First-principles data

* TaTi2C2Si [P-6m2]: PET-OMat-S (machine-learned potential) formation energy -0.79 eV per atom
* PtRhAl4 [P4/mmm], +4.5% uniaxial strain along [100]: PBEsol (remark: doubtful) strain energy 23.15 meV atom⁻¹
* CSi5 [I-4m2], +0.75% shear strain between [100] and [001]: MEAM (force field) strain energy 0.246 meV atom⁻¹, τ_shear 0.581 GPa
* HfZrTaNb2N5 [Imm2]: vdW-DF-C09 mean density of states in a window of roughly ±0.2 eV centred on EF 0.369 states/eV per atom
* alpha-SnO, started as Cmce: PBE+D3(BJ) theoretical density 6.382 g/cc, mean distance to the closest neighbouring atom 2.241 Å, a 3.838 Å, lattice parameter c 4.760 Å, minimum Sn–neighbor distance d_min 2.241 Å; vs experiment: density 6.446 g/cm³ (tetragonal), a = 3.796 Å (litharge type (B10))
* HgZn2Sn3P6 [P-4m2], -2% biaxial strain in the (110) plane: PBE a 4.086 Å, lattice parameter c 17.07 Å, theoretical density 5.093 g/cc, mean distance to the closest neighbouring atom 2.465 Å, distance from zinc to the closest atom in its first coordination shell 2.388 Å, largest Zn–ligand distance in the first coordination shell 2.388 Å
* TiTaCo2Si2 [Pmn21], +1.5% uniaxial strain along [001]: LDA mean density of states in a window of roughly ±0.4 eV centred on EF 0.652 states/eV per atom
* W3MoS2Se6 [P3m1]: PBE+D3(BJ) electron effective mass 0.52 m_e
* Ga5AlP6 [C222], +1.2% biaxial strain in the (001) plane: GFN1-xTB (tight binding) strain energy 2.047 meV atom⁻¹, mean in-plane stress (negative in compression) 1.216 GPa
* ordered Cs0.5K0.5 [Pm-3m], -2% biaxial strain in the (001) plane: r²SCAN theoretical density 1.455 g/cc, mean distance to the closest neighbouring atom 5.037 Å, distance from cesium to the closest atom in its first coordination shell 5.037 Å, largest Cs–ligand distance in the first coordination shell 5.037 Å, relative change in the (001) interplanar spacing 4.023 %
* ZnSiN2 [P3m1], +3.6% biaxial strain in the (0001) plane: LDA lowest zone-center optical phonon frequency (negative if imaginary) 167.4 cm^-1
* NiFe [R-3m]: PBE (remark: doubtful: it includes the strain energy of another functional's geometry) formation energy 0.01 eV per atom
* Cu2MnTiS4 [I-42m]: PBE (remark: not the ground state) magnetic moment 0.62 μ_B/atom
* h-MgO, started as wurtzite: GW (G0W0@PBE) calculated band gap 5.84 eV; vs experiment: MgO (magnesia, Fm-3m): band gap 7.8 eV
* PdCuAl2 [P-3m1]: PET-OMAD-S (machine-learned potential) lowest zone-center optical phonon frequency (negative if imaginary) 140.8 cm^-1
* PbWO5 [Amm2], on the lattice of GeWO5: PBEsol mean distance to the closest neighbouring atom 1.856 Å, average Pb-site bond length (5 nearest neighbors) 1.968 Å